Q: What does DFT-r2SCAN give for an extra Cd atom in fluorosilicate glass (SiOF) with 7% F (charge +1, mean over cells' lowest sites) (remark: this method missed its lab check; the glass is a bond-switching model)?
A: The nearest-neighbor distance of Cd is 2.54 Å.

Q: What does DFT-r2SCAN give for interstitial Cd in amorphous SiO2 (in the +1 charge state, mean over the most stable site of each cell) (remark: this method missed its lab check; a learned potential made the glass)?
A: The nearest-neighbor distance of Cd is 2.53 Å.

Task: estimate the DFT-r2SCAN result for interstitial Cd in amorphous InGaZnO4 (in the +2 charge state, mean over the most stable site of each cell) (remark: this method missed its lab check; a learned potential made the glass).
Answer: nearest-neighbor distance of Cd 2.18 Å

Task: estimate the DFT-r2SCAN result for Cd on Zr's site at the I2 stacking fault on (0001) in Zr (P63/mmc).
Answer: d_min(Cd–X) at the site nearest the fault plane, X = any neighboring atom 3.192 Å, Cd nearest-neighbour distance far from the fault plane 3.168 Å and defect relaxation volume away from the fault, in the bulk-like region -4.2 Å^3

Task: estimate the DFT-r2SCAN result for an interstitial Cd atom in amorphous hydrogenated silicon carbonitride, a-SiCN:H, containing 39 at.% H (in the 0 charge state, mean over the most stable site of each cell) (remark: this method missed its lab check; the glass is a bond-switching model).
Answer: nearest-neighbor distance of Cd 2.61 Å